Relaxed structures from a DFT study of Mn substituting for Si at the coincidence interface of C54 TiSi2(001) with Ta-terminated WC-type TaN(0001)

They can include metastable forms and reference structures, such as a clean host or a free molecule. Learned potentials proposed many of the starting structures, and made any amorphous part.

A slab (MnN57Si83Ta76Ti42, net moment 5.8 μB), relaxed in r2SCAN with the first 59 atoms held:
259
Lattice="11.873 4.1324 0 2.3153 12.3972 0 0 0 34.83" pbc="T T F"
N 11.844 4.145 13.745
N 8.96 4.377 13.738
N 6.085 4.59 13.733
N 10.556 6.762 13.746
N 7.686 6.989 13.722
N 4.837 7.207 13.717
N 1.982 7.398 13.747
N 12.201 9.172 13.735
N 6.466 9.595 13.705
N 3.54 9.807 13.711
N 9.671 14.342 13.713
N 4.454 2.196 13.775
N 1.575 2.393 13.783
N 3.201 4.788 13.755
N 9.325 9.377 13.777
N 10.945 11.767 13.788
N 8.063 11.978 13.762
N 5.159 12.203 13.761
N 12.563 14.166 13.763
Ta 7.452 3.585 15.12
Ta 4.952 8.907 15.101
Ta 4.6 3.892 15.247
Ta 1.677 4.059 15.21
Ta 11.893 5.793 15.221
Ta 8.993 6.063 15.205
Ta 6.201 6.26 15.228
Ta 3.402 6.442 15.21
Ta 10.73 8.451 15.205
Ta 7.803 8.623 15.22
Ta 2.095 9.028 15.248
Ta 12.369 10.837 15.216
Ta 6.556 11.261 15.179
Ta 3.634 11.432 15.209
Ta 11.091 13.462 15.218
Ta 8.157 13.649 15.183
Ta 2.965 1.464 15.34
Ta 9.436 11.041 15.331
Ta 12.641 15.888 15.252
Si 10.111 5.504 17.448
Si 2.297 7.098 17.423
Si 11.968 9.564 17.449
Si 7.32 9.838 17.435
Si 5.025 10.939 17.399
Si 9.688 13.972 17.405
Si 5.088 2.686 17.46
Si 5.08 5.472 17.479
Si 7.348 7.04 17.46
Si 12.4 7.008 17.458
Ti 7.539 4.386 17.619
Ti 4.884 8.118 17.614
Si 2.646 9.87 17.597
Si 12.076 15.005 17.581
Ti 2.792 4.176 17.679
Ti 9.619 8.371 17.657
Ti 11.904 12.332 17.666
Ti 2.766 12.532 17.655
Ti 7.364 12.45 17.655
Si 2.771 1.491 17.88
Si 9.625 11.016 17.877
Ta 2.973 1.469 6.51
Ta 7.47 3.642 6.503
Ta 4.588 3.86 6.506
Ta 1.707 4.078 6.509
Ta 11.966 5.819 6.509
Ta 9.086 6.036 6.503
Ta 6.204 6.253 6.5
Ta 3.323 6.47 6.504
Ta 10.701 8.429 6.508
Ta 7.821 8.647 6.503
Ta 4.939 8.864 6.5
Ta 2.058 9.081 6.504
Ta 12.316 10.82 6.508
Ta 9.436 11.039 6.509
Ta 6.555 11.258 6.505
Ta 3.674 11.475 6.505
Ta 11.05 13.43 6.507
Ta 8.169 13.648 6.508
Ta 12.666 15.823 6.505
N 4.471 2.192 7.983
N 1.591 2.411 7.985
N 11.849 4.152 7.981
N 8.969 4.368 7.977
N 6.086 4.585 7.976
N 3.206 4.802 7.981
N 10.585 6.762 7.981
N 7.704 6.979 7.975
N 4.822 7.195 7.973
N 1.941 7.413 7.979
N 12.2 9.153 7.983
N 9.32 9.373 7.98
N 6.439 9.59 7.975
N 3.556 9.807 7.976
N 10.934 11.763 7.983
N 8.055 11.981 7.981
N 5.172 12.2 7.981
N 12.549 14.155 7.979
N 9.668 14.371 7.98
Ta 2.971 1.469 9.411
Ta 7.468 3.642 9.397
Ta 4.586 3.859 9.404
Ta 1.707 4.077 9.408
Ta 11.964 5.819 9.407
Ta 9.084 6.036 9.399
Ta 6.204 6.253 9.394
Ta 3.322 6.469 9.399
Ta 10.7 8.429 9.405
Ta 7.821 8.647 9.398
Ta 4.939 8.864 9.391
Ta 2.058 9.08 9.4
Ta 12.316 10.82 9.406
Ta 9.436 11.039 9.409
Ta 6.554 11.258 9.401
Ta 3.672 11.475 9.401
Ta 11.05 13.429 9.404
Ta 8.168 13.647 9.404
Ta 12.665 15.823 9.402
N 4.823 7.195 10.845
N 6.442 9.592 10.846
N 3.554 9.808 10.849
N 4.466 2.191 10.867
N 1.59 2.409 10.869
N 11.846 4.152 10.86
N 8.968 4.368 10.852
N 6.084 4.584 10.852
N 3.205 4.799 10.859
N 10.582 6.762 10.859
N 7.703 6.98 10.851
N 1.944 7.412 10.858
N 12.2 9.154 10.862
N 9.322 9.376 10.861
N 10.935 11.761 10.864
N 8.057 11.98 10.861
N 5.171 12.204 10.863
N 12.551 14.155 10.859
N 9.668 14.368 10.854
Ta 2.965 1.468 12.334
Ta 7.467 3.639 12.29
Ta 4.583 3.855 12.313
Ta 1.704 4.075 12.317
Ta 11.957 5.819 12.316
Ta 9.082 6.037 12.303
Ta 6.2 6.252 12.294
Ta 3.327 6.465 12.303
Ta 10.699 8.433 12.312
Ta 7.825 8.654 12.299
Ta 4.942 8.866 12.28
Ta 2.059 9.081 12.307
Ta 12.321 10.821 12.314
Ta 9.443 11.039 12.332
Ta 6.557 11.261 12.303
Ta 3.67 11.477 12.304
Ta 11.054 13.424 12.311
Ta 8.168 13.643 12.307
Ta 12.662 15.821 12.311
Ti 3.791 6.247 19.621
Ti 8.614 6.256 19.614
Si 8.682 3.509 19.706
Si 6.184 4.845 19.688
Si 10.969 4.834 19.716
Si 1.406 4.871 19.695
Si 10.998 7.625 19.673
Si 6.228 7.657 19.693
Si 3.724 8.987 19.708
Ti 6.155 10.381 19.7
Si 13.294 11.804 19.721
Ti 8.561 14.519 19.715
Ti 1.456 2.14 19.804
Si 3.912 3.473 19.783
Si 8.491 9.032 19.768
Ti 10.947 10.358 19.797
Si 3.853 11.778 19.796
Si 8.535 11.799 19.834
Si 6.189 13.104 19.836
Si 10.861 13.122 19.807
Ti 13.298 14.517 19.774
Si 3.79 4.875 21.84
Si 8.55 4.878 21.819
Ti 6.197 6.248 21.836
Ti 10.976 6.246 21.849
Si 3.848 7.622 21.828
Si 8.607 7.627 21.823
Si 6.127 8.974 21.85
Si 1.454 0.719 21.904
Ti 3.857 2.12 21.925
Si 1.505 3.542 21.897
Si 6.267 3.529 21.867
Ti 1.427 6.255 21.86
Si 10.903 8.952 21.885
Ti 3.791 10.36 21.884
Ti 8.54 10.377 21.913
Si 6.197 11.745 21.917
Si 10.944 11.776 21.901
Si 13.265 13.124 21.88
Si 8.502 13.154 21.926
Ti 10.915 14.542 21.889
Si 13.321 15.908 21.881
Si 9.732 6.924 23.948
Si 0.305 1.441 24.019
Si 2.606 2.791 24.014
Si 7.354 2.801 24.01
Ti 5.006 4.184 23.996
Ti 9.764 4.186 23.979
Si 2.666 5.573 23.973
Si 7.417 5.557 23.975
Si 4.975 6.93 23.978
Ti 2.628 8.318 23.979
Ti 7.389 8.314 23.968
Ti 12.136 8.316 24.018
Si 5.038 9.699 23.991
Si 9.797 9.706 23.986
Si 2.574 11.081 24.002
Si 7.336 11.067 24.048
Si 12.097 11.055 24.014
Ti 4.982 12.454 24.032
Ti 9.736 12.455 24.024
Si 12.138 13.829 23.992
Si 7.38 13.855 24.082
Ti 2.625 4.197 26.118
Si 5.024 5.573 26.14
Si 9.766 5.589 26.087
Si 2.609 6.923 26.096
Si 7.363 6.918 26.087
Ti 9.767 8.308 26.088
Si 2.641 9.708 26.108
Si 7.438 9.668 26.135
Si 4.978 11.031 26.129
Si 9.759 11.027 26.132
Si 9.725 13.842 26.145
Si 12.076 15.196 26.105
Si 2.655 1.468 26.185
Si 4.945 2.86 26.212
Ti 7.386 4.193 26.181
Si 12.084 6.934 26.152
Ti 5.008 8.323 26.152
Si 12.2 9.684 26.18
Ti 2.598 12.441 26.192
Ti 7.352 12.426 26.245
Ti 12.11 12.456 26.161
Si 8.711 3.421 28.226
Si 10.76 4.922 28.208
Ti 8.525 6.202 28.232
Si 1.544 7.581 28.201
Si 6.317 7.553 28.208
Si 3.696 9.101 28.238
Ti 6.246 10.359 28.226
Ti 13.298 14.528 28.224
Ti 1.297 2.026 28.29
Si 1.502 4.79 28.343
Si 5.915 4.779 28.282
Ti 3.829 6.362 28.259
Si 10.908 7.683 28.27
Si 8.591 8.918 28.276
Ti 11.003 10.365 28.281
Si 8.736 11.625 28.254
Si 4.026 11.702 28.27
Si 10.802 13.175 28.267
Si 6.014 13.344 28.338
Ti 8.515 14.489 28.261
Mn 3.728 3.493 28.506

A slab (MnN57Si83Ta76Ti42, net moment 3.7 μB), relaxed in r2SCAN with the first 59 atoms held:
259
Lattice="11.873 4.1324 0 2.3153 12.3972 0 0 0 34.83" pbc="T T F"
N 11.844 4.145 13.745
N 8.96 4.377 13.738
N 6.085 4.59 13.733
N 10.556 6.762 13.746
N 7.686 6.989 13.722
N 4.837 7.207 13.717
N 1.982 7.398 13.747
N 12.201 9.172 13.735
N 6.466 9.595 13.705
N 3.54 9.807 13.711
N 9.671 14.342 13.713
N 4.454 2.196 13.775
N 1.575 2.393 13.783
N 3.201 4.788 13.755
N 9.325 9.377 13.777
N 10.945 11.767 13.788
N 8.063 11.978 13.762
N 5.159 12.203 13.761
N 12.563 14.166 13.763
Ta 7.452 3.585 15.12
Ta 4.952 8.907 15.101
Ta 4.6 3.892 15.247
Ta 1.677 4.059 15.21
Ta 11.893 5.793 15.221
Ta 8.993 6.063 15.205
Ta 6.201 6.26 15.228
Ta 3.402 6.442 15.21
Ta 10.73 8.451 15.205
Ta 7.803 8.623 15.22
Ta 2.095 9.028 15.248
Ta 12.369 10.837 15.216
Ta 6.556 11.261 15.179
Ta 3.634 11.432 15.209
Ta 11.091 13.462 15.218
Ta 8.157 13.649 15.183
Ta 2.965 1.464 15.34
Ta 9.436 11.041 15.331
Ta 12.641 15.888 15.252
Si 10.111 5.504 17.448
Si 2.297 7.098 17.423
Si 11.968 9.564 17.449
Si 7.32 9.838 17.435
Si 5.025 10.939 17.399
Si 9.688 13.972 17.405
Si 5.088 2.686 17.46
Si 5.08 5.472 17.479
Si 7.348 7.04 17.46
Si 12.4 7.008 17.458
Ti 7.539 4.386 17.619
Ti 4.884 8.118 17.614
Si 2.646 9.87 17.597
Si 12.076 15.005 17.581
Ti 2.792 4.176 17.679
Ti 9.619 8.371 17.657
Ti 11.904 12.332 17.666
Ti 2.766 12.532 17.655
Ti 7.364 12.45 17.655
Si 2.771 1.491 17.88
Si 9.625 11.016 17.877
Ta 2.973 1.469 6.51
Ta 7.47 3.642 6.503
Ta 4.588 3.86 6.506
Ta 1.707 4.078 6.509
Ta 11.966 5.819 6.509
Ta 9.086 6.036 6.503
Ta 6.204 6.253 6.5
Ta 3.323 6.47 6.504
Ta 10.701 8.429 6.508
Ta 7.821 8.647 6.503
Ta 4.939 8.864 6.5
Ta 2.058 9.081 6.504
Ta 12.316 10.82 6.508
Ta 9.436 11.039 6.509
Ta 6.555 11.258 6.505
Ta 3.674 11.475 6.505
Ta 11.05 13.43 6.507
Ta 8.169 13.648 6.508
Ta 12.666 15.823 6.505
N 4.471 2.192 7.983
N 1.591 2.411 7.985
N 11.849 4.152 7.981
N 8.969 4.368 7.977
N 6.086 4.585 7.976
N 3.206 4.802 7.981
N 10.585 6.762 7.981
N 7.704 6.979 7.975
N 4.822 7.195 7.973
N 1.941 7.413 7.979
N 12.2 9.153 7.983
N 9.32 9.373 7.98
N 6.439 9.59 7.975
N 3.556 9.807 7.976
N 10.934 11.763 7.983
N 8.055 11.981 7.981
N 5.172 12.2 7.981
N 12.549 14.155 7.979
N 9.668 14.371 7.98
Ta 2.971 1.469 9.411
Ta 7.468 3.642 9.397
Ta 4.586 3.859 9.404
Ta 1.707 4.077 9.408
Ta 11.964 5.819 9.407
Ta 9.084 6.036 9.399
Ta 6.204 6.253 9.394
Ta 3.322 6.469 9.399
Ta 10.7 8.429 9.405
Ta 7.821 8.647 9.398
Ta 4.939 8.864 9.391
Ta 2.058 9.08 9.4
Ta 12.316 10.82 9.406
Ta 9.436 11.039 9.409
Ta 6.554 11.258 9.401
Ta 3.672 11.475 9.401
Ta 11.05 13.429 9.404
Ta 8.168 13.647 9.404
Ta 12.665 15.823 9.402
N 4.823 7.195 10.845
N 6.442 9.592 10.846
N 3.554 9.808 10.849
N 4.466 2.191 10.867
N 1.59 2.409 10.869
N 11.846 4.152 10.86
N 8.968 4.368 10.852
N 6.084 4.584 10.852
N 3.205 4.799 10.859
N 10.582 6.762 10.859
N 7.703 6.98 10.851
N 1.944 7.413 10.858
N 12.2 9.154 10.862
N 9.322 9.376 10.861
N 10.935 11.761 10.864
N 8.057 11.98 10.861
N 5.171 12.204 10.863
N 12.551 14.155 10.859
N 9.668 14.368 10.854
Ta 2.965 1.468 12.334
Ta 7.467 3.639 12.29
Ta 4.583 3.855 12.313
Ta 1.704 4.075 12.317
Ta 11.957 5.819 12.316
Ta 9.082 6.037 12.303
Ta 6.2 6.252 12.294
Ta 3.327 6.465 12.303
Ta 10.699 8.433 12.312
Ta 7.825 8.654 12.299
Ta 4.942 8.866 12.28
Ta 2.059 9.081 12.307
Ta 12.321 10.821 12.314
Ta 9.443 11.039 12.332
Ta 6.557 11.261 12.303
Ta 3.67 11.477 12.304
Ta 11.054 13.424 12.311
Ta 8.168 13.643 12.307
Ta 12.662 15.821 12.311
Ti 3.794 6.249 19.623
Ti 8.616 6.258 19.614
Si 8.681 3.507 19.702
Si 6.187 4.848 19.684
Si 10.971 4.836 19.719
Si 1.406 4.877 19.699
Si 11.002 7.627 19.677
Si 6.23 7.658 19.69
Si 3.722 8.986 19.71
Ti 6.153 10.378 19.696
Si 13.294 11.801 19.728
Ti 8.563 14.517 19.712
Ti 1.459 2.144 19.803
Si 3.913 3.479 19.781
Si 8.489 9.03 19.771
Ti 10.946 10.357 19.802
Si 3.853 11.778 19.794
Si 8.533 11.791 19.832
Si 6.191 13.102 19.831
Si 10.861 13.113 19.811
Ti 13.296 14.514 19.779
Si 3.785 4.882 21.843
Si 8.554 4.879 21.813
Ti 6.192 6.253 21.828
Si 3.845 7.627 21.837
Si 8.613 7.628 21.828
Si 6.129 8.972 21.848
Si 1.45 0.724 21.897
Ti 3.857 2.122 21.912
Si 1.5 3.548 21.896
Si 6.266 3.532 21.85
Ti 1.426 6.258 21.875
Ti 10.972 6.251 21.859
Si 10.901 8.956 21.902
Ti 3.795 10.36 21.885
Ti 8.552 10.371 21.919
Si 6.2 11.739 21.9
Si 10.96 11.772 21.915
Si 13.268 13.121 21.898
Si 8.518 13.15 21.913
Ti 10.927 14.538 21.882
Si 13.324 15.908 21.883
Si 7.421 5.578 23.938
Si 0.303 1.439 24.012
Si 2.606 2.797 24
Si 7.366 2.793 23.971
Ti 5.015 4.187 23.987
Ti 9.763 4.19 23.976
Si 2.665 5.58 23.989
Si 4.973 6.926 23.989
Si 9.738 6.946 23.986
Ti 2.627 8.307 24.007
Ti 7.388 8.318 23.971
Ti 12.146 8.319 24.03
Si 5.031 9.684 23.997
Si 9.807 9.699 24.024
Si 2.567 11.068 23.998
Si 7.335 11.065 24.017
Ti 4.981 12.441 24.005
Ti 9.733 12.444 24.024
Si 7.379 13.841 24.034
Si 12.138 13.829 24.024
Si 12.096 11.044 24.063
Si 2.677 1.448 26.12
Ti 2.658 4.182 26.119
Ti 7.391 4.191 26.078
Si 5.078 5.567 26.125
Si 9.786 5.581 26.094
Si 7.386 6.909 26.081
Si 2.623 9.725 26.118
Si 7.399 9.695 26.112
Si 4.961 11.045 26.12
Si 9.713 13.872 26.126
Si 12.036 15.226 26.128
Si 4.952 2.826 26.173
Si 2.632 6.908 26.162
Si 12.141 6.932 26.171
Ti 5.001 8.318 26.178
Ti 9.775 8.308 26.191
Si 12.21 9.657 26.22
Si 9.746 11.058 26.152
Ti 2.591 12.437 26.171
Ti 7.362 12.442 26.177
Ti 12.12 12.474 26.229
Si 10.825 4.952 28.215
Ti 8.617 6.292 28.235
Si 6.387 7.581 28.198
Si 8.448 9.071 28.232
Ti 6.181 10.366 28.236
Si 3.916 11.65 28.245
Si 6.06 13.183 28.22
Si 10.742 13.273 28.248
Ti 13.229 14.534 28.215
Ti 1.454 1.999 28.281
Si 3.783 3.577 28.34
Si 8.56 3.577 28.27
Si 6.239 4.817 28.252
Ti 3.984 6.337 28.269
Si 1.582 7.409 28.319
Si 11.228 7.714 28.308
Si 3.576 9.05 28.261
Ti 10.957 10.412 28.269
Si 8.677 11.725 28.275
Ti 8.47 14.533 28.273
Mn 1.55 4.865 28.512
